Calculated properties

- Ta4FeCo (I422): GGA-PBEsol near-Fermi-level density of states (DOS, window half-width ≈ 0.2 eV) 1.006 states/eV per atom, G_VRH 70.91 GPa, VRH Young's modulus 193.5 GPa, single-crystal elastic constant C11 344.6 GPa, single-crystal elastic constant C12 206.0 GPa, single-crystal elastic constant C13 168.1 GPa
- GeSi2C2Sn (P3m1): MVS near-Fermi-level density of states (DOS, window half-width ≈ 0.2 eV) 0.111 states/eV per atom
- LaCo4Al3 (R-3m): DFT-LDA near-Fermi-level density of states (DOS, window half-width ≈ 0.2 eV) 0.625 states/eV per atom
- Sn2SiC (P3m1): HSE06 hybrid DFT near-Fermi-level density of states (DOS, window half-width ≈ 0.2 eV) 0.083 states/eV per atom
- Ti3C (Immm): WC near-Fermi-level density of states (DOS, window half-width ≈ 0.2 eV) 0.948 states/eV per atom, ⟨vF⟩ 2.220 10⁵ m/s
- MgNb2Ni3 (P4/mmm), on the lattice of MgNb2Ir3: DFT-LDA near-Fermi-level density of states (DOS, window half-width ≈ 0.2 eV) 1.103 states/eV per atom
- Y4FeRuNi2 (I4/mmm), -0.75% (110) biaxial strain: r2SCAN+rVV10 near-Fermi-level density of states (DOS, window half-width ≈ 0.2 eV) 0.386 states/eV per atom, strain energy 1.375 meV atom⁻¹, mean biaxial stress (tension positive) -1.580 GPa
- V4C (I41/amd): DFT-LDA near-Fermi-level density of states (DOS, window half-width ≈ 0.2 eV) 0.721 states/eV per atom